DFT results

At the DFT (r2SCAN) level, triclinic TaHf<sub>2</sub>LuO<sub>8</sub> (P1) shows a mass per unit volume of 10.06 g/cc, a decomposition energy (negative if stable) of 37 meV per atom and a cohesive energy E<sub>c</sub> of 7.60 eV atom⁻¹.
Measurements on Na2S (Fm-3m) find a density of 1.856 g/cm³ (293 K) and a cohesive energy of 208 kcal/mol, or 3.01 eV per atom (298 K). According to DFT (r2SCAN), orthorhombic Na<sub>2</sub>S (Pmm2) has a mass per unit volume of 1.87 g/cc and a cohesive energy E<sub>c</sub> of 2.91 eV atom⁻¹.